Calculated properties

| crystal | symmetry | case | theory | remark | result | experiment |
|---|---|---|---|---|---|---|
| ordered Ge$_{0.25}$Si$_{0.75}$O$_2$ | C2, no. 5 | -2.4% equibiaxial strain in (001) | DFT (PBEsol) | - | hole effective mass m$_h$* harmonically averaged over directions 2.411 m_e; strain energy 3.645 meV per atom; average in-plane normal stress (+ tensile, − compressive) -1.264 GPa | - |
| Cu2InAlO4 | P-3m1 | +0.8% biaxial strain in the (0001) plane | DFT (PBEsol) | doubtful | hole effective mass m$_h$* harmonically averaged over directions 3.131 m_e | - |
| ordered LiTa$_{0.5}$Nb$_{0.5}$O$_3$ | R3, no. 146 | uniaxially strained by +2% along [0001] | DFT (PBE) | - | theoretical band gap E$_g$ 3.44 eV | - |
| TaWS$_2$Se$_2$ | - | atomically thin sheet | DFT (PBEsol) | - | ΔH$_f$ -0.83 eV per atom | - |
| CsPt$_2$Te$_3$ | R-3m, no. 166 | - | LAK | - | average volume per atom 35.2 Å3/atom | - |
| Nb$_6$PtPd | P4/mmm, no. 123 | - | PET-OMat-S (machine-learned potential) | - | lowest optical phonon frequency at Γ (imaginary shown as negative) 63.78 cm^-1 | - |
| TaMoB$_4$ | P-6m2, no. 187 | - | DFT (PBEsol) | - | density of states within about 0.4 eV of the Fermi energy 0.245 states/eV per atom | - |
| stannite Cu2CdGeSe4 | I-42m | - | DFT (PBEsol) | - | average volume per atom 22.6 Å3/atom | - |
| Gd$_3$Ag$_4$Si$_6$ | I4/mmm, no. 139 | - | PBE+U | - | average volume per atom 19.5 Å3/atom | - |
| In2O3 | Pbca | +0.75% shear strain between [100] and [001] | DFT (r2SCAN) | - | hole effective mass m$_h$* harmonically averaged over directions 2.180 m_e; strain energy 0.177 meV per atom; tangential stress 0.601 GPa | - |
| ordered ZnSe$_{0.5}$Te$_{0.5}$ | P3m1, no. 156 | uniaxially strained by -1.2% along [0001] | revPBE+D3(BJ) | - | theoretical band gap E$_g$ 0.66 eV | unstrained ZnSe0.5Te0.5 (alloy, F-43m): band gap = 2.12 eV |
| Mo$_3$S$_4$Te$_2$ | - | atomically thin sheet, uniaxial strain of +1.6% parallel to the shortest primitive vector, no Poisson relaxation | PBE0@PBE | - | theoretical lowest direct bandgap 2.721 eV | - |
| InGaAs2 | P4/mmm | - | SevenNet-0 (machine-learned potential) | - | average volume per atom 22.9 Å3/atom | - |
| LiBeP | P4/nmm | - | DFT (PBE) | - | lowest optical phonon frequency at Γ (imaginary shown as negative) 193.1 cm^-1; mean electronic dielectric constant ε$_∞$ 8.287; directionally averaged long-wavelength refractive index 2.879 | - |
| Ga$_2$BAs$_2$Sb | Cm, no. 8 | - | DFT (PBE) | - | density ρ 5.338 g/cm3; average nearest-neighbor distance 2.282 Å; cell length a 13.11 Å; unit-cell parameter b 3.915 Å; unit-cell parameter c 5.649 Å; angle between the a and c axes of the conventional cell 115.1 degrees | - |
| ilmenite TiFeO$_3$ | R-3, no. 148 | - | vdW-DF-C09 | - | density of states within about 0.2 eV of the Fermi energy 0.451 states/eV per atom; spin polarization around the Fermi energy -100 %; highest spin magnetic moment among all atomic sites 3.591 Bohr magnetons | ordered moment = 4 μB (for Fe, approximate, neutron diffraction) |